First-principles data

crystal; symmetry; case; functional; remark; result
orthorhombic MgZr3N; Pmmm, no. 47; -2.4% biaxial strain in the (100) plane; optB88-vdW; -; density of electronic states g(E) within roughly 0.2 eV on either side of the Fermi level 0.547 states/eV per atom
ZrTiTe4; C2/m; at 3 GPa; vdW-DF3-opt1; -; density of electronic states g(E) within roughly 0.2 eV on either side of the Fermi level 0.387 states/eV per atom
In2AlNAs2; P3m1; -; LAK; -; density of electronic states g(E) within roughly 0.2 eV on either side of the Fermi level 0.089 states/eV per atom
InGa3PSb3; P3m1; -1% uniaxial strain along [1-100]; r²SCAN+rVV10; -; "density of electronic states g(E) within roughly 0.2 eV on either side of the Fermi level 0.065 states/eV per atom; strain energy per atom 0.695 meV per atom; uniaxial stress (tension positive) -0.795 GPa"
Fe2P-type Pt2Ge; -; -; PBEsol; -; density of electronic states g(E) within roughly 0.2 eV on either side of the Fermi level 0.213 states/eV per atom
orthorhombic BaSbAs; Amm2, no. 38; at 4.5 GPa; HSE06; doubtful; density of electronic states g(E) within roughly 0.2 eV on either side of the Fermi level 0.299 states/eV per atom
trigonal Y2Pt3AuAl2; P3m1, no. 156; on the lattice of Y2Pt3NiAl2; LDA; -; density of electronic states g(E) within roughly 0.2 eV on either side of the Fermi level 0.503 states/eV per atom
tetragonal Fe2CoPtNi2; P4mm, no. 99; -2.4% biaxial strain in the (110) plane; HSE06; doubtful: it relaxed to a cell whose proportions differ from the given one's by over 8%; "density of electronic states g(E) within roughly 0.2 eV on either side of the Fermi level 0.307 states/eV per atom; electron spin polarization in an energy window around EF -30.40 %; maximum atom-resolved spin moment 3.441 μB; average in-plane stress (tensile positive) -2.604 GPa"
Al3Ge; Pm-3m; -; WC; -; density of electronic states g(E) within roughly 0.2 eV on either side of the Fermi level 0.434 states/eV per atom
Sc3Mo; Immm; -; HSE06; -; "density of electronic states g(E) within roughly 0.2 eV on either side of the Fermi level 0.734 states/eV per atom; Fermi velocity averaged over the Fermi surface 2.702 10⁵ m/s"
WRu2Zn; Fm-3m; at 7.5 GPa; HSE06; -; density of electronic states g(E) within roughly 0.2 eV on either side of the Fermi level 0.067 states/eV per atom
tetragonal Y3Au2In; P4/mmm, no. 123; +2% biaxial strain in the (100) plane; vdW-DF-cx; -; "density of electronic states g(E) within roughly 0.2 eV on either side of the Fermi level 0.689 states/eV per atom; strain energy per atom 5.593 meV per atom; average in-plane stress (tensile positive) 2.110 GPa"
tetragonal Ag2Cu2InSn; I4mm, no. 107; -; vdW-DF2; -; density of electronic states g(E) within roughly 0.2 eV on either side of the Fermi level 0.411 states/eV per atom
cubic InZrCu4; F-43m, no. 216; -; MS0; -; density of electronic states g(E) within roughly 0.2 eV on either side of the Fermi level 0.565 states/eV per atom
orthorhombic CuIr3; Cmmm, no. 65; -; HSE06; -; "density of electronic states g(E) within roughly 0.2 eV on either side of the Fermi level 1.056 states/eV per atom; Fermi velocity averaged over the Fermi surface 4.233 10⁵ m/s; modulus of rigidity (Hill average) 142.4 GPa; E_Hill 371.7 GPa; ν (Hill average) 0.305; aggregate compressional wave velocity VP 5.105 km s⁻¹"
In4Co; I4/m; on the lattice of Mg4Co; HSE06; -; density of electronic states g(E) within roughly 0.2 eV on either side of the Fermi level 0.529 states/eV per atom
Ti2MoZn; Fm-3m; -; r2SCAN; -; "density of electronic states g(E) within roughly 0.2 eV on either side of the Fermi level 0.913 states/eV per atom; Fermi velocity averaged over the Fermi surface 3.189 10⁵ m/s; orientationally averaged unscreened plasma frequency 4.314 eV; direction-averaged ρλ 8.950 10⁻¹⁶ Ω m²"
hexagonal CuZnAs; P63mc, no. 186; +2.4% biaxial strain in the (11-20) plane, other dimensions held; r²SCAN+D4; -; density of electronic states g(E) within roughly 0.2 eV on either side of the Fermi level 0.056 states/eV per atom
cubic HgAl2; Fm-3m, no. 225; on the lattice of AuAl2; vdW-DF; -; "density of electronic states g(E) within roughly 0.2 eV on either side of the Fermi level 0.246 states/eV per atom; Fermi velocity averaged over the Fermi surface 10.56 10⁵ m/s"
orthorhombic NiPd3Co4; C222, no. 21; -; PBEsol+SOC; -; "density of electronic states g(E) within roughly 0.2 eV on either side of the Fermi level 1.137 states/eV per atom; maximum atom-resolved spin moment 1.892 μB; maximum magnitude of the site-projected orbital moment 0.100 μB"
orthorhombic ReNiB2; Amm2, no. 38; -; optB88-vdW+SOC; -; density of electronic states g(E) within roughly 0.2 eV on either side of the Fermi level 0.320 states/eV per atom
tetragonal YCuP2; I-4m2, no. 119; -; LDA; -; density of electronic states g(E) within roughly 0.2 eV on either side of the Fermi level 0.266 states/eV per atom
orthorhombic Ca2Rh3; Immm, no. 71; -; BEEF-vdW; -; "density of electronic states g(E) within roughly 0.2 eV on either side of the Fermi level 0.914 states/eV per atom; electron spin polarization in an energy window around EF -37.09 %; maximum atom-resolved spin moment 0.409 μB"
YAgZn2; Fm-3m; -; r2SCAN; -; "density of electronic states g(E) within roughly 0.2 eV on either side of the Fermi level 0.344 states/eV per atom; Fermi velocity averaged over the Fermi surface 6.666 10⁵ m/s; orientationally averaged unscreened plasma frequency 4.829 eV; direction-averaged ρλ 15.18 10⁻¹⁶ Ω m²"